Calculated properties

GaAs (F-43m) with Hg on 3.12% of the Ga sites (6.9×10²⁰ cm⁻³), periodic array of neutral dopants, at the undoped r2SCAN lattice, no spin-orbit coupling
functional: LAK on r2SCAN geometries
remark: the same calculation in HSE06 missed its lab check
calculated change in the band gap (undoped host with as many holes in jellium): 0.000 eV
rise of the absorption edge (undoped host with as many holes in jellium): 0.414 eV
optical effective mass (undoped host with as many holes in jellium): 0.427 m_e
unscreened plasma energy (undoped host with as many holes in jellium): 1.49 eV

hydroxylated monoclinic HfO2(-111), with 2.3 terminal OH and 2.3 bridging OH per nm², after adding 6.1 HF per nm², one impact of a neutral 25 eV Ar atom, incident along the normal, aimed at a point 0.1 Å from the highest Hf atom, on a line that passes 1.56 Å from H 0.9 Å above the top and 1.62 Å from H 0.8 Å above the top, slab at 0 K, depths below the host's highest atom, negative above it
functional: r2SCAN molecular dynamics
remark: the total energy wasn't well conserved; one trajectory, not a mean
gain in potential energy (at 1.2 fs): -0.02 eV
gain in potential energy (at 7.1 fs): 0.12 eV
gain in potential energy (at 13 fs): 1.08 eV
gain in potential energy (at 19 fs): 5.60 eV
gain in potential energy (at 22.9 fs): 9.25 eV
gain in potential energy (at 28.7 fs): 13.01 eV

TiAl₃ (titanium trialuminide) (I4/mmm), vacancy-mediated bismuth diffusion, Al-substitutional, in a pair with V_Al, rich limits at Δμi = 0 or zero vacancy formation energy, whichever is reached first, without other compounds
functional: optB86b-vdW on r2SCAN geometries
remark: the same calculation in r2SCAN missed its lab check; an upper bound; diffusion in real samples may be far faster
activation energy of diffusion with equilibrium vacancies (Ti-rich): 2.31 eV
activation energy of diffusion with equilibrium vacancies (Al-rich): 2.85 eV

Me3Ga on the clean (100) face of ZrN, undissociated, 0.73 molecules/nm²
functional: vdW-DF2
shortest bond from adsorbate Ga to surface N: 2.19 Å

Al₃Ru₂ (I4/mmm), antisite disorder, degree of long-range order 0.75 on a scale from 0 (random) to 1 (ordered), ferromagnetic initial guess
functional: r2SCAN on PBEsol geometries
remark: this functional tends to overestimate metals' moments; relaxed without spin
density of states at the Fermi level: 0.34 states/(eV atom)
energy above the perfect crystal: 0.192 eV/atom

gaseous Fe(C2Me2)(CO)4, name: (2-butyne)tetracarbonyliron
functional: ωB97M-V without VV10//ωB97X-D3(BJ)
remark: not checked against measurements
mean static electronic polarizability: 20.2 Å³

monoclinic gallium oxide, point defect Au_Ga, charge +1, spin 1/2, on the Ga site with 6 O at a mean 2.00 Å, about C1 symmetry, nucleus: Ga with 6 O at 1.91 to 2.15 Å, 3.13 Å from the atom with the most spin
functional: DD-PBE0 on HSE06 geometries
quadrupole coupling eQVzz/h of ⁶⁹Ga: 9.25 MHz
net spin on the atom (in its Voronoi cell): -0.001 electrons

α-quartz germanium dioxide (P3₁21), (F_O–F_O) defect complex, energetically preferred configuration in each charge state
functional: DFT-HSE06
remark: the pair may not be bound; energies and stresses disagree on it; not checked against measurements
relaxation volume (charge +2, Fermi level at the valence band top): -3.1 Å³
relaxation volume (charge +2, Fermi level at the conduction band bottom): 14.9 Å³

hydroxyl-terminated hexagonal La₂O₃(0001) with a surface OH density of 10.0 nm⁻², Al atom (in AlCl2; bonded to 2 Cl, and to 2 O of the surface) of the adsorbed product of the step O-H* + AlCl3 → O-AlCl2* + HCl, coverage = 0.83/nm2
functional: r2SCAN ΔSCF on r2SCAN+rVV10 geometries
remark: not checked against measurements; one of several forms of this termination; the surface is metastable, as it has a lower form; the product may have lower forms; a little less sure, as it converged slowly
core-level Al 2p3/2 binding-energy shift (relative to Al bonded to 3 Cl in gaseous AlCl3): -4.78 eV
final-state (screening) part of the Al 2p3/2 shift (relative to Al bonded to 3 Cl in gaseous AlCl3): -1.14 eV

Si0.5Ge0.5(100), with OH on each dimer's Si and H on its Ge, on alternate sides of the row, Ru atom (bonded to 4 O) of intact adsorbed RuO4, coverage 0.82 per nm²
functional: r2SCAN on r2SCAN+rVV10 geometries
remark: one random arrangement of the alloy; at best metastable, as a reacted form is lower; a bond of the surface opens
Bader charge of Ru (ground state): 1.85 e

pristine (101̄0) face of GaN, ordered monolayer of the phosphonic acid C2H7O3P (R-PO(OH)2 → RPO3H* + H*, R = ethyl, H* on a surface anion)
functional: BEEF-vdW on rev-vdW-DF2 geometries
remark: not checked against measurements; a small difference, which magnifies errors; at one density or more, protons moved, so the layer isn't quite the equation's product
reaction energy per added molecule (on going from 2.43 to 3.04 per nm², negative if favourable): -5.4 eV
reaction energy per added molecule (on going from 3.04 to 4.06 per nm², negative if favourable): -1.2 eV

hydrogen loss from adsorbed CH₃OH (CH₃OH* → CH₃O* + H*) on the Si/Ti-terminated C54-TiSi₂(131) slab with bulk axes a < b < c
functional: harmonic transition-state theory on rev-vdW-DF2
remark: this method missed its lab check on barriers
log10 of the forward rate constant in s⁻¹ (200 °C): 10.1
log10 of the forward rate constant in s⁻¹ (300 °C): 10.7
log10 of the forward rate constant in s⁻¹ (400 °C): 11.0
log10 of the backward rate constant in s⁻¹ (300 °C, per site at unit coverages): 2.5
log10 of the reaction probability per collision from the gas (300 °C): 0.0

H-passivated Si(110) (one H per top Si) with 1.6 per nm² of supplementary H, recoil ejection of SiH2 from the surface, single trajectory, recoil energy 6.839 eV, whole SiH₂ group kicked along the outward surface normal, 2 Si–Si bonds to the surface, group's Si atom 1.30 Å below the topmost atom, 1.25 nm² cell, 0 K
functional: r2SCAN molecular dynamics
rise of the SiH2 (at 8.22 fs): 0.53 Å
rise of the SiH2 (at 17.37 fs): 1.06 Å
rise of the SiH2 (at 28.11 fs): 1.55 Å
rise of the SiH2 (at 42.12 fs): 2.01 Å
rise of the SiH2 (at 65.56 fs): 2.52 Å

N-for-O substitution in amorphous In-Ga oxide with 1 In to every 2 Ga, site mean
functional: DFT-r2SCAN
remark: a learned potential made the glass; not checked against measurements, and a related check on crystals missed
reaction energy of filling the O vacancy (negative if favourable) (from ½N2, charge +2 when empty and -1 when filled, Fermi level at the conduction band minimum): -0.06 eV

bulk LaCl3 (P63/m), etch reaction LaCl3(s) + 2 C2H6(g) → LaCl(C2H5)2(g) + 2 HCl(g)
functional: rev-vdW-DF2//r2SCAN+rVV10
remark: only r2SCAN+rVV10 has a lab check's verdict
overall reaction energy per atom removed: 8.35 eV

(101)-oriented alpha-cristobalite SiO₂ with 4.9 Q3 Si-OH surface sites per nm², band of the C-C stretch of CH bonded to two C and Hf (mixed with the bend of CH bonded to two C and Hf; the higher in wavenumber of 2 such; 4 modes per cell) at the reacting site after the step O-H* + HfCp2Cl2 → O-Hf(C5H5)2Cl* + HCl, 1.6 nm² supercell
functional: DFT-PBEsol
remark: not checked against measurements; the product may have lower forms
infrared intensity (per cell, field normal to the surface): 1.5 km/mol

Sb₂Te₃ (antimony telluride), recoiling Te atom, tetradymite-type (R-3m), 3-fold Sb coordination of the PKA, 140 atoms, 0 K, r2SCAN+rVV10 lattice constants, PKA launched ~3° from the bond vector to one neighbour, 3° from the nearest PKA→neighbour bond vector, polar angle 53° from c, passing 0.2 Å from the Sb atom 3.0 Å along its path, one run with E_PKA = 35.7 eV
functional: r2SCAN molecular dynamics
potential energy over the perfect crystal's (at 7.45 fs): 1.13 eV
potential energy over the perfect crystal's (at 10.58 fs): 3.07 eV
potential energy over the perfect crystal's (at 15.55 fs): 9.88 eV
potential energy over the perfect crystal's (at 24.78 fs): 16.88 eV
potential energy over the perfect crystal's (at 34.33 fs): 7.00 eV
potential energy over the perfect crystal's (at 53.32 fs): 12.78 eV

gas-phase dissociative electron attachment e⁻ + Sc(tBu)Cl₂ → ScCl₂ + tBu⁻
functional: PBE0-D3(BJ)//ωB97X-D3(BJ)
remark: not checked against measurements
thermochemical threshold energy at 0 K: 2.86 eV

diamond-cubic Ge (Fd-3m), B on Ge's site next to P on Ge's site, at the measured lattice, charge 0, C3v symmetry, local vibrational mode: the 4th highest of 4
functional: DFT-r2SCAN
share of the mode's kinetic energy (on the defect's P): 0.53
share of the mode's kinetic energy (on a Ge 2.46 Å from the defect's P, the highest in share of 3 such): 0.06
share of the mode's kinetic energy (on a Ge 2.46 Å from the defect's P, the 2nd highest in share of 3 such): 0.06
share of the mode's kinetic energy (on a Ge 2.46 Å from the defect's P, the 3rd highest in share of 3 such): 0.06
share of the mode's kinetic energy (on the defect's B): 0.04
share of the mode's kinetic energy (on a Ge 2.18 Å from the defect's B, the highest in share of 3 such): 0.03

the reaction Mo(CH2CHCH2)4* + H* → Mo(CH2CHCH2)3* + CH3CHCH2* on Mo(110) precovered with 11.4 H per nm², 1.75 nm² cell
functional: harmonic transition-state theory on rev-vdW-DF2
remark: this method missed its lab check on clean surfaces' barriers; the barrier may be too high, as the path starts above the reactants' lowest state; an earlier saddle may be higher; may be too fast, as any rise to the separated fragments isn't counted
log10 of the forward rate constant in s⁻¹ (200 °C, per site at unit coverages): -10.8
log10 of the forward rate constant in s⁻¹ (300 °C, per site at unit coverages): -6.5
log10 of the forward rate constant in s⁻¹ (400 °C, per site at unit coverages): -3.5

gallium and gadolinium co-doped AlN, hexagonal BN-like polymorph with planarity enforced, 8.33% and 8.33% of cation sites respectively, cell and ions relaxed to zero stress, single Al₄₀Ga₄Gd₄N₄₈ SQS cell
functional: DFT (LDA)
remark: not checked against measurements
energy relative to the wurtzite phase: 224.9 meV per formula unit

the aqueous conversion of [MoO(HPO4)(H2O)4] (distorted octahedral, singlet, ligand bound by 1 phosphoryl O, protonated at phosphoryl O) to [Mo(H2PO4)(OH)3(H2O)2] (octahedral, triplet, ligand bound by 1 phosphoryl O, protonated at phosphoryl O ×2), balanced by liquid water; ligand, in any protonation state: phosphate
functional: ωB97M-V/SMD//B3LYP-D4 with no outer waters
remark: not checked against measurements
standard Gibbs energy change at 25 °C: -5.6 kJ/mol

TaSi2 (P6222), P trapped at a vacancy of Ta, P next to 7 Si and 2 Ta
functional: DFT-r2SCAN
shortest P-Si distance: 2.31 Å
shortest P-Ta distance: 2.73 Å
distance of P from the nearest ideal Ta site (a vacated one): 0.81 Å

bare Cu(111) surface, C atom (bonded to 3 H and C; one of 3 alike) of intact adsorbed AsH2(tBu), coverage = 1.14/nm2
functional: RPBE ΔSCF on r2SCAN+rVV10 geometries
remark: its lab check passed, but had no case like this; the hole is probably overscreened in this small cell
core-level C 1s binding energy (from the Fermi level, calibrated to one measured line): 284.92 eV

CH2 adsorbed on Rh(111) precovered with 1.9 (MeCp) per nm², 1.57 nm² cell
functional: RPBE//rev-vdW-DF2
remark: the same calculation in rev-vdW-DF2 missed its lab check on clean surfaces
formation energy (against CH4(g) and H2(g)): 1.26 eV

wz-ZnS with a cation-site Ca concentration of 33.3%, cell and ions relaxed to zero stress, single Zn₃₂Ca₁₆S₄₈ SQS cell
functional: DFT (LDA)
remark: not checked against measurements
lattice constant a: 3.952 Å
lattice constant c: 6.148 Å

amorphous Ga-Zn oxide (Ga:Zn = 1:1), O atom (neighbours Ga at 1.81 Å (which has 4 O), Zn at 1.89 Å (4 O), Ga at 1.90 Å (3 O); 2.96 Å from the defect) at an O vacancy (charge 0; the missing O was bonded to 1 Ga and 2 Zn; nearest metals Ga at 1.5 Å, Zn at 1.8 Å, Zn at 2.1 Å, Ga at 2.8 Å and Ga at 3.3 Å), 1 eV broadening, energy scale calibrated to ZnO's measured peak
functional: LAK with a full core hole on r2SCAN geometries
remark: not checked against measurements; a learned potential made the glass
peak cross-section of the O K-edge absorption (1st of 3 peaks): 1.09 Mb
peak cross-section of the O K-edge absorption (2nd of 3 peaks): 0.58 Mb
peak cross-section of the O K-edge absorption (3rd of 3 peaks): 0.46 Mb

amorphous In-Ga-Zn oxide (In:Ga:Zn = 1:3:2), Ga atom (neighbours O at 1.78, 1.82 and 1.83 Å; nearest metal Zn at 2.65 Å; 1.9 Å from the defect) at an O vacancy with one H 4.2 Å away (charge 0; as H on metal; the missing O was bonded to 2 In and 1 Ga; the metals nearest to the vacant site are Ga at 1.9 Å, Zn at 1.9 Å, Zn at 2.3 Å, In at 3.1 Å and Ga at 3.8 Å)
functional: HSE06 on r2SCAN geometries
remark: a learned potential made the glass; this form is never the stable one in HSE06
net s spin on the atom (in its PAW sphere): 0.034 electrons
net p spin on the atom (in its PAW sphere): 0.055 electrons
net d spin on the atom (in its PAW sphere): 0.018 electrons

m-zirconia, (Hᵢ–Sc_Zr) defect complex, energetically preferred configuration in each charge state
functional: DFT-HSE06
remark: the pair may not be bound; it may have changed its form; not checked against measurements
change in formation energy at -2% biaxial strain in the (001) plane (charge -2, Fermi level at the valence band top): 278 meV

La,Mo-codoped polar orthorhombic ZrO₂ (Pca2₁) with 12.5% La and 6.25% Mo on the cation sites, unstressed, one Zr₂₆La₄Mo₂O₆₄ SQS, uniform polarization inversion, SA-type oxygen displacement across the cation planes, Pbcm structure on the path
functional: r2SCAN+rVV10
remark: not checked against measurements
switching barrier: 144.1 meV per formula unit
energy of the reversed state relative to the start, with the dopants left in place: 0.7 meV per formula unit
spontaneous polarization (half the charge switched along c): 74.8 μC/cm²

polar orthorhombic (Pca21) HfO2 with Sc on 6.25% of the cation sites and compensating vacancies on 1.56% of the O sites, (111) film at 0% biaxial strain, one quasi-random Hf30Sc2O63 cell, lowest unconstrained path found for polarization reversal in 32 formula units
functional: r2SCAN+rVV10
remark: not checked against measurements
switching barrier: 44.1 meV per formula unit

gaseous Ir(EtCp), name: (ethylcyclopentadienyl)iridium
functional: binary-encounter-Bethe (BEB) theory on G0W0 levels//ωB97X-D3(BJ)
remark: not checked against measurements
peak total electron-impact ionization cross section: 27.5 Å²
electron energy at the peak of the ionization cross section: 68 eV